Computed values

Calculations on rhombohedral Zr5Hf3N8 (R-3m) with LDA yield an elastic shear modulus of 172 GPa and a modulus of elasticity in tension of 430 GPa.
Calculations on orthorhombic GaPtHo (Pnma) with r2SCAN yield an atomic volume of 19 Å³/atom.
With r2SCAN, we obtain for a neutral vacant O site in triclinic Sn4Cd4O11 (P1) a ΔM_tot per vacancy of 0.00 μ_B.
With r²SCAN+rVV10, we obtain for Ba4Sr3Zn (P4/mmm) an atomic volume of 53 Å³/atom.
Calculations on tetragonal Al4Nb2Sc (I4/mmm) with PBEsol yield a ρ of 4.58 g/cm^3, an energy above the lowest-energy combination of other phases of 22 meV per atom and a D(E_F) of 0.44 per eV per atom.
With r2SCAN, we obtain for the (01-12) surface of La3HgO2 (P-3m1) an E_surf of 0.7 J m⁻².
Calculations on tetragonal Ni8Si (I4/mmm) with r2SCAN yield a net magnetization of 0.4 Bohr magnetons per atom.
Calculations on the (001) surface plane of tetragonal SnCeOS2 (P4/nmm) with r2SCAN yield a work function of 5.0 eV.
Calculations on the (001) surface plane of orthorhombic Mn5GeSi2 (Cmcm) with r²SCAN+rVV10 yield a work function of 4.2 eV.
With r2SCAN, we obtain for the (001) surface plane of tetragonal Nb4Ta4CuAg7O24 (I4mm) (remark: perhaps lowered by a distortion) an E_surf of 0.8 J m⁻².
With r2SCAN, we obtain for the (201) surface plane of tetragonal FeNb2B2 (P4/mbm) a non-dissociative H2O adsorption energy with the r2SCAN functional of -0.93 eV.
With r²SCAN+rVV10, we obtain for monoclinic BaTiAs2O8 (C2/m) a compression modulus of 61 GPa.